Simulation summary

Q: What does r²SCAN ΔSCF give for the nearest metal to an H on metal at an O vacancy holding one H (charge -1; with two electrons trapped on metals) in low-density amorphous InGaZnO4 (4.75 g/cm³) (remark: not checked against measurements; a learned potential made the glass; without the cell's charged background, about 0.2 eV higher per unit of positive charge; some sites may ionize in a larger cell; most sites are probably less stable than at charge +1)?
A: The average Zn 2p binding energy shift for 4 sites occupied by Zn, with respect to the Zn average in the defect-free film is -0.16 eV, the lowest Zn 2p chemical shift from the mean zinc binding energy in the defect-free film (4 sites where the atom is zinc) is -0.75 eV and the Zn 2p core-level binding energy shift relative to the Zn average in the defect-free film (maximum over 4 sites where the atom is Zn) is 0.33 eV.

Q: What does HSE06 ΔSCF on r²SCAN geometries give for a metal with a share of the trapped electrons at an O vacancy holding one H (charge -1; with two electrons trapped on metals) in amorphous 1:1:2 indium-gallium-zinc oxide (remark: not checked against measurements; a learned potential made the glass; without the cell's charged background, about 0.2 eV higher per unit of positive charge; most sites may ionize in a larger cell; some sites include a lasting rearrangement of the glass; most sites are probably less stable than at charge +1)?
A: The average Zn 2p binding energy shift for 6 sites occupied by Zn, with respect to the Zn average in the defect-free film is -0.14 eV, the lowest Zn 2p chemical shift from the mean zinc binding energy in the defect-free film (6 sites where the atom is zinc) is -0.46 eV and the Zn 2p core-level binding energy shift relative to the Zn average in the defect-free film (maximum over 6 sites where the atom is Zn) is 0.12 eV.

Q: What does r²SCAN ΔSCF on HSE06 geometries give for a Zn atom (bonded to 4 O at 1.85 to 2.10 Å; 2.1 Å from the defect's centre; 1.4 Å into the amorphous HfO2 from the interface) at an O vacancy with added 2 F (charge 0; 0.8 Å into the amorphous HfO2 from the interface) in a stack of amorphous HfO2 on amorphous InGaZnO4 (remark: atoms' shifts narrowly missed their lab check; one small model of the interface; includes a wider rearrangement of the stack; atoms move off their sites; the band offset between the layers probably has the wrong sign)?
A: The Zn 2p CLS vs. mean BE inside defect-free a-InGaZnO4 is -0.34 eV.

Task: estimate the r²SCAN ΔSCF result for a Zn atom (neighbours O at 1.90, 1.91, 1.91 and 2.35 Å; nearest metal Ga at 2.87 Å; 2.34 Å from the defect) at interstitial H (charge +1; as a hydroxyl; nearest metals Zn at 2.3 Å, Zn at 2.4 Å, Zn at 2.5 Å, Zn at 2.8 Å and Zn at 3.2 Å) in amorphous Ga-Zn oxide (Ga:Zn = 1:1) (remark: not checked against measurements; a learned potential made the glass; without the cell's charged background, about 0.2 eV higher per unit of positive charge).
Answer: zinc 2p core-level binding energy minus its mean value in the film without defects -0.18 eV

Task: estimate the r²SCAN ΔSCF result for a Zn atom (neighbours O at 1.95, 2.01 and 2.03 Å; H at 1.61 Å; nearest metal Ga at 2.91 Å; 1.61 Å from the defect) at an O vacancy holding two H (charge 0; as two H on metals; the missing O was bonded to 2 In, 1 Ga and 1 Zn; nearest metals Ga at 2.2 Å, Zn at 2.2 Å, In at 2.2 Å, In at 2.3 Å and In at 3.6 Å) in amorphous In-Ga-Zn oxide (In:Ga:Zn = 10:1:1) (remark: not checked against measurements; a learned potential made the glass).
Answer: zinc 2p core-level binding energy minus its mean value in the film without defects 0.24 eV

Q: What does LAK ΔSCF on r²SCAN geometries give for a Zn atom (neighbours O at 1.97, 2.02, 2.12 and 2.17 Å; H at 1.71 Å; nearest metal Ga at 2.74 Å; 1.71 Å from the defect) at interstitial H (charge -1; as H on metal; nearest metals Zn at 1.7 Å, Ga at 1.8 Å, In at 2.6 Å, Ga at 3.2 Å and Zn at 3.2 Å) in amorphous 3:1:2 indium-gallium-zinc oxide (remark: not checked against measurements; a learned potential made the glass; usually not the lowest form at this charge; without the cell's charged background, about 0.2 eV higher per unit of positive charge)?
A: The zinc 2p core-level binding energy minus its mean value in the film without defects is -0.37 eV.

Task: estimate the HSE06 ΔSCF on r²SCAN geometries result for a Zn atom (neighbours O at 2.04, 2.04, 2.04, 2.08 and 2.15 Å; nearest metal In at 2.99 Å) in a-In-Zn-O (cation ratio In:Zn = 1:1) (quenched structure 3, no defects) (remark: not checked against measurements; a learned potential made the glass).
Answer: zinc 2p core-level binding energy minus its mean value in the film without defects -0.08 eV

Q: What does r²SCAN ΔSCF give for a Zn atom (neighbours O at 1.90, 2.02, 2.07 and 2.11 Å; nearest metal In at 3.07 Å; 3.83 Å from the defect) at interstitial H (charge +1; as a hydroxyl; nearest metals Ga at 2.2 Å, Ga at 2.5 Å, Ga at 2.7 Å, In at 2.8 Å and Ga at 3.3 Å) in amorphous 2:2:1 indium-gallium-zinc oxide (remark: not checked against measurements; a learned potential made the glass; without the cell's charged background, about 0.2 eV higher per unit of positive charge)?
A: The zinc 2p core-level binding energy minus its mean value in the film without defects is 0.11 eV.

Q: What does HSE06 ΔSCF on r²SCAN geometries give for a Zn atom (neighbours O at 1.94, 1.96, 1.97 and 2.13 Å; nearest metal Ga at 2.79 Å; 2.54 Å from the defect) at interstitial H (charge +1; as a hydroxyl; nearest metals Zn at 2.5 Å, Zn at 2.5 Å, Zn at 2.5 Å, In at 2.6 Å and Zn at 3.1 Å) in amorphous 1:3:6 indium-gallium-zinc oxide (remark: not checked against measurements; a learned potential made the glass; without the cell's charged background, about 0.2 eV higher per unit of positive charge)?
A: The zinc 2p core-level binding energy minus its mean value in the film without defects is 0.18 eV.

Task: estimate the PBEsol ΔSCF on HSE06 geometries result for a Zn atom (bonded to 4 O at 1.94 to 2.06 Å; 2.3 Å from the defect's centre; 7.0 Å into the amorphous InGaZnO4 from the interface) at an O vacancy (charge 0; 6.4 Å into the amorphous InGaZnO4 from the interface) in a stack of a-Al2O3/a-InGaZnO4 stack (remark: atoms' shifts narrowly missed their lab check; one small model of the interface).
Answer: Zn 2p core-level shift relative to the same atom in the defect-free structure 0.47 eV, Zn 2p ΔBE, initial-state part (with defect minus without, same atom) 0.66 eV and contribution of final-state screening to the zinc 2p XPS shift compared with the same atom without the defect -0.19 eV

Q: What does LAK ΔSCF on r²SCAN geometries give for a Zn atom (with a share of the trapped electrons; neighbours O at 1.99, 2.00 and 2.12 Å; nearest metal Zn at 2.46 Å; 1.77 Å from the defect) at an O vacancy holding one H (charge -1; as H on metal; the missing O was bonded to 4 Zn; nearest metals Zn at 1.4 Å, Zn at 1.6 Å, Zn at 1.8 Å, Zn at 2.2 Å and Zn at 3.6 Å) in a-Ga-Zn-O (cation ratio Ga:Zn = 1:5) (remark: not checked against measurements; a learned potential made the glass; metals trap two of the electrons, and in HSE06 such forms are almost never as stable as charge +1; without the cell's charged background, about 0.2 eV higher per unit of positive charge)?
A: The zinc 2p core-level binding energy minus its mean value in the film without defects is 0.20 eV.

Task: estimate the HSE06 ΔSCF on r²SCAN geometries result for a Zn atom (neighbours O at 1.92, 1.97 and 2.04 Å; H at 1.74 Å; nearest metal Zn at 3.02 Å; 1.74 Å from the defect) at an O vacancy holding one H (charge -1; as H on metal; the missing O was bonded to 2 In and 2 Zn; nearest metals Zn at 1.8 Å, Zn at 1.9 Å, In at 2.1 Å, In at 2.5 Å and Zn at 3.6 Å) in amorphous 4:2:3 indium-gallium-zinc oxide (remark: not checked against measurements; a learned potential made the glass; it may ionize in a larger cell; metals trap two of the electrons, and in HSE06 such forms are almost never as stable as charge +1; without the cell's charged background, about 0.2 eV higher per unit of positive charge).
Answer: zinc 2p core-level binding energy minus its mean value in the film without defects 0.20 eV

Q: What does HSE06 ΔSCF on r²SCAN geometries give for a Zn atom (with a share of the trapped electrons; neighbours O at 1.96, 2.01 and 2.06 Å; nearest metal Zn at 2.48 Å; 3.6 Å from the defect) at interstitial H (charge -1; as a hydroxyl; nearest metals Zn at 2.4 Å, Zn at 2.5 Å, In at 2.6 Å, Zn at 2.7 Å and In at 2.9 Å) in a-In-Zn-O (cation ratio In:Zn = 1:5) (remark: not checked against measurements; a learned potential made the glass; it may ionize in a larger cell; metals trap two of the electrons, and in HSE06 such forms are almost never as stable as charge +1; without the cell's charged background, about 0.2 eV higher per unit of positive charge)?
A: The zinc 2p core-level binding energy minus its mean value in the film without defects is -0.33 eV.

Q: What does HSE06 ΔSCF on r²SCAN geometries give for a Zn atom (neighbours O at 1.91, 2.01 and 2.05 Å; H at 1.64 Å; nearest metal Ga at 3.00 Å; 1.64 Å from the defect) at an O vacancy holding one H (charge -1; as H on metal; the missing O was bonded to 1 In, 1 Ga and 1 Zn; nearest metals Zn at 1.5 Å, Ga at 1.6 Å, In at 2.4 Å, Ga at 3.1 Å and Zn at 3.3 Å) in amorphous In-Ga-Zn oxide (In:Ga:Zn = 1:3:2) (remark: not checked against measurements; a learned potential made the glass; the structure isn't a minimum in HSE06; metals trap two of the electrons, and in HSE06 such forms are almost never as stable as charge +1; without the cell's charged background, about 0.2 eV higher per unit of positive charge)?
A: The zinc 2p core-level binding energy minus its mean value in the film without defects is -0.32 eV.

Q: What does HSE06 ΔSCF on r²SCAN geometries give for a Zn atom (neighbours O at 1.92, 1.99 and 2.00 Å; nearest metal Zn at 2.80 Å; 3.41 Å from the defect) at an O vacancy (charge +2; the missing O was bonded to 2 In, 1 Ga and 1 Zn; nearest metals In at 2.2 Å, Ga at 2.3 Å, In at 2.3 Å, Zn at 2.9 Å and Zn at 3.4 Å) in amorphous 2:1:3 indium-gallium-zinc oxide (remark: not checked against measurements; a learned potential made the glass; includes a lasting rearrangement of the glass; without the cell's charged background, about 0.2 eV higher per unit of positive charge)?
A: The zinc 2p core-level binding energy minus its mean value in the film without defects is 0.75 eV.

Task: estimate the HSE06 ΔSCF on r²SCAN geometries result for a Zn atom (neighbours O at 1.91, 1.91 and 1.95 Å; H at 1.83 Å; nearest metal In at 3.00 Å; 1.83 Å from the defect) at an O vacancy holding one H (charge +1; as H on metal; the missing O was bonded to 2 In and 2 Zn; nearest metals Zn at 1.9 Å, In at 2.1 Å, In at 2.3 Å, Zn at 2.9 Å and Zn at 3.5 Å) in a-In-Zn-O (cation ratio In:Zn = 1:2) (remark: not checked against measurements; a learned potential made the glass; without the cell's charged background, about 0.2 eV higher per unit of positive charge).
Answer: zinc 2p core-level binding energy minus its mean value in the film without defects 0.38 eV

Task: estimate the r²SCAN ΔSCF result for a Zn atom (neighbours O at 1.93, 2.00 and 2.02 Å; H at 1.70 Å; nearest metal Zn at 2.72 Å; 1.7 Å from the defect) at an O vacancy holding one H (charge -1; as H on metal; the missing O was bonded to 1 In, 1 Ga and 1 Zn; nearest metals Zn at 1.9 Å, In at 2.2 Å, Ga at 2.4 Å, Ga at 3.0 Å and Ga at 3.4 Å) in amorphous 2:1:1 indium-gallium-zinc oxide (remark: not checked against measurements; a learned potential made the glass; metals trap two of the electrons, and in HSE06 such forms are almost never as stable as charge +1; includes a lasting rearrangement of the glass; without the cell's charged background, about 0.2 eV higher per unit of positive charge).
Answer: zinc 2p core-level binding energy minus its mean value in the film without defects 0.21 eV

Task: estimate the LAK ΔSCF on r²SCAN geometries result for a Zn atom (neighbours O at 1.95, 1.96 and 2.00 Å; H at 1.58 Å; nearest metal Zn at 2.81 Å; 1.58 Å from the defect) at an O vacancy holding one H (charge -1; as H on metal; the missing O was bonded to 4 Zn; nearest metals Zn at 1.5 Å, Zn at 1.7 Å, In at 2.1 Å, Zn at 2.7 Å and Zn at 3.3 Å) in amorphous 1:1:4 indium-gallium-zinc oxide (remark: not checked against measurements; a learned potential made the glass; it may ionize in a larger cell; metals trap two of the electrons, and in HSE06 such forms are almost never as stable as charge +1; without the cell's charged background, about 0.2 eV higher per unit of positive charge).
Answer: zinc 2p core-level binding energy minus its mean value in the film without defects -0.20 eV

Task: estimate the r²SCAN ΔSCF result for a Zn atom (with a share of the trapped electrons; neighbours O at 2.00, 2.03 and 2.10 Å; nearest metal Zn at 2.52 Å; 2.41 Å from the defect) at interstitial H (charge -1; as a hydroxyl; nearest metals Zn at 2.2 Å, Zn at 2.4 Å, Zn at 2.4 Å, Zn at 2.4 Å and Zn at 2.4 Å) in a-In-Zn-O (cation ratio In:Zn = 1:3) (remark: not checked against measurements; a learned potential made the glass; it may ionize in a larger cell; metals trap two of the electrons, and in HSE06 such forms are almost never as stable as charge +1; without the cell's charged background, about 0.2 eV higher per unit of positive charge).
Answer: zinc 2p core-level binding energy minus its mean value in the film without defects -0.15 eV

Q: What does HSE06 ΔSCF give for a Zn atom (bonded to 3 O at 1.94 to 2.08 Å and 1 N at 2.07 Å; bonded to the added N; 1.4 Å into the amorphous InGaZnO4 from the interface) at N on O's site with added H (charge +4; spin moment 2 μB; 2.6 Å into the amorphous InGaZnO4 from the interface) in a stack of a-SiO2/a-InGaZnO4 stack (model 2) (remark: atoms' shifts narrowly missed their lab check; one small model of the interface; the mean of any spin-split line; includes a wider rearrangement of the stack)?
A: The Zn 2p CLS vs. mean BE inside defect-free a-InGaZnO4 is 2.00 eV.

Q: What does PBEsol ΔSCF on HSE06 geometries give for a Zn atom (bonded to 4 O at 1.92 to 2.07 Å; 0.8 Å into the amorphous In3GaZn2O8 from the interface) in a stack of a-Al2O3/a-In3GaZn2O8 stack (remark: atoms' shifts narrowly missed their lab check; one small model of the interface)?
A: The Zn 2p chemical shift from the average binding energy in the bulk-like region of the amorphous In3GaZn2O8 is 0.33 eV, the Zn 2p binding-energy shift in the initial-state approximation, referenced to the mean line inside the amorphous In3GaZn2O8 layer is 0.04 eV and the screening contribution to the Zn 2p binding energy shift relative to the average in the amorphous In3GaZn2O8 interior is 0.29 eV.

Task: estimate the r²SCAN ΔSCF result for the point defect Y_Zn in zincite (OZn) (charge +1, atom: Zn with 4 O at 1.94 to 2.01 Å, 3.2 Å from the defect) (remark: such values missed their lab check, which had only other elements).
Answer: Zn 2p binding energy shift with respect to the pristine bulk 0.53 eV, initial-state Zn 2p binding-energy shift with respect to the pristine crystal 0.57 eV and screening contribution to the Zn 2p binding-energy shift with respect to the pristine crystal -0.04 eV

Task: estimate the HSE06 ΔSCF result for a Zn atom (bonded to 4 O at 1.91 to 2.09 Å; 2.5 Å into the amorphous InGaZn4O7 from the interface) in a stack of a-HfO2/a-InGaZn4O7 stack (remark: atoms' shifts narrowly missed their lab check; one small model of the interface).
Answer: Zn 2p chemical shift from the average binding energy in the bulk-like region of the amorphous InGaZn4O7 -0.48 eV

Q: What does HSE06 ΔSCF on r²SCAN geometries give for a Zn atom (neighbours O at 1.91, 1.94, 1.97 and 1.99 Å; nearest metal Ga at 2.85 Å) in amorphous 1:2:1 indium-gallium-zinc oxide (quenched structure 4, no defects) (remark: not checked against measurements; a learned potential made the glass)?
A: The zinc 2p core-level binding energy minus its mean value in the film without defects is -0.25 eV.